Simulation summary

At the r2SCAN meta-GGA level, Pt2CoNiSi4 (#6) shows a DOS within ~0.2 eV of EF of 0.270 states/eV per atom. According to r2SCAN meta-GGA, CoNi2Cu2 (#160) (at 15 GPa) has a DOS within ~0.2 eV of EF of 0.765 states/eV per atom, a spin polarisation near the Fermi level of -59.53 % and a maximum site-projected spin moment of 1.849 Bohr magnetons. According to r2SCAN meta-GGA, NbSTe (#160) has a DOS within ~0.2 eV of EF of 1.077 states/eV per atom and a mean Fermi velocity ⟨vF⟩ of 1.799 10⁵ m/s. According to DFT (PBEsol), TiMo3 (Cmmm) has a DOS within ~0.2 eV of EF of 0.874 states/eV per atom, a mean Fermi velocity ⟨vF⟩ of 4.554 10⁵ m/s, an isotropic shear modulus μ (Hill approximation) of 93.64 GPa, an E_Hill of 247.5 GPa, a ν_VRH of 0.322 and an isotropic aggregate VP of 6.266 km/s.